Computed values

At the r²SCAN and HSE06 level, SrPtIrO₆ (P312) shows a highest polar longitudinal frequency of 672 cm-1.
According to r²SCAN, rock salt LuN has a mean on site force constant (Lu) of 224 N/m and a mean on site force constant (N) of 169 N/m.
According to r²SCAN+rVV10, KInTe₂ (I4/mcm) has a vibrational free energy (50 K) of 17 meV/atom, a vibrational free energy (100 K) of 9 meV/atom, a vibrational free energy (200 K) of -22 meV/atom, a vibrational free energy (298 K) of -64 meV/atom, a vibrational free energy (600 K) of -239 meV/atom and a vibrational free energy (1000 K) of -531 meV/atom.
According to r²SCAN, AgAuO2 (P21/c) has a formation energy of -0.22 eV per atom.
At the r²SCAN+U and HSE06 level, RbFeCr₂O₈ (Pnma) shows a strongest infrared line of 849 cm-1, a strongest infrared line's intensity of 3027 km/mol, a total infrared intensity of 11167 km/mol and a highest polar longitudinal frequency of 1064 cm-1.
According to r²SCAN, PbMgF₆ (R3̄) has an isochoric specific heat at 298 K of 0.485 J/(g K).
At the r²SCAN+rVV10 level, LaSe₂ (P2₁/c) shows an energy above hull of 0.0 meV/atom, a cohesive energy of 5.25 eV/atom and a density of 6.33 g/cm³.
According to r²SCAN+rVV10, Mn₂HfSe₆ (C2/m) (temp. 300 K) has a median speed (heat carriers along the worst direction) of 1.2 km/s and a median lifetime (heat carriers along the worst direction) of 64 ps.
At the HSE06+SOC level, BeSnAsP (I2₁2₁2₁) shows a undoped Seebeck coefficient (900 K) of 3 μV/K.
At the r²SCAN level, Pr₂O₂Te (I4/mmm) (remark: without LO-TO splitting) shows a highest zone-center phonon of 470 cm⁻¹.
At the r²SCAN level, Li₂MnSnS₄ (Pc) (temp. 300 K) shows a frequency below which heat is carried (50%) of 39 cm-1 and a frequency below which heat is carried (90%) of 92 cm-1.
At the r²SCAN+U level, BaSm₂NiO₅ (Immm) (remark: without LO-TO splitting) shows a highest zone-center phonon of 727 cm⁻¹.
At the r²SCAN+SOC level, electrons in the conduction band of Zr₂TiO₆ (P4₂/mnm) shows a Seebeck coefficient at 900 K (doping 1e+18 per cm³) of -854 μV/K, a Seebeck coefficient at 900 K (doping 1e+19 per cm³) of -656 μV/K, a Seebeck coefficient at 900 K (doping 1e+20 per cm³) of -457 μV/K and a Seebeck coefficient at 900 K (doping 1e+21 per cm³) of -259 μV/K.
According to HSE06+SOC, p-type conduction in ZrNiGe (Pnma) has a Seebeck coefficient at 600 K (doping 1e+18 per cm³) of -29 μV/K, a Seebeck coefficient at 600 K (doping 1e+19 per cm³) of -29 μV/K, a Seebeck coefficient at 600 K (doping 1e+20 per cm³) of -21 μV/K and a Seebeck coefficient at 600 K (doping 1e+21 per cm³) of 45 μV/K.
At the HSE06+SOC level, electrons in the conduction band of LiInSi₂O₆ (C2/c) shows a highest power factor over relaxation time (300 K) of 2.8 ×10¹⁰ W/(m K² s), a highest power factor over relaxation time (600 K) of 7.8 ×10¹⁰ W/(m K² s) and a highest power factor over relaxation time (900 K) of 14 ×10¹⁰ W/(m K² s).
At the r²SCAN+SOC level, electrons in the conduction band of LiLa₄CuO₈ (Cmmm) (remark: The undoped crystal's own electrons and holes change the coefficient by 10 μV/K or more up to 10¹⁸ per cm³ at 900 K, and the second set's often at heavier doping and lower temperature too. Those values hang on the gap, and on giving electrons and holes the same relaxation time. r2SCAN usually makes a gap too narrow. HSE06 gives these bands a gap of 2.64 eV) shows a Seebeck coefficient at 300 K (doping 1e+18 per cm³) of -671 μV/K, a Seebeck coefficient at 300 K (doping 1e+19 per cm³) of -473 μV/K, a Seebeck coefficient at 300 K (doping 1e+20 per cm³) of -275 μV/K and a Seebeck coefficient at 300 K (doping 1e+21 per cm³) of -85 μV/K.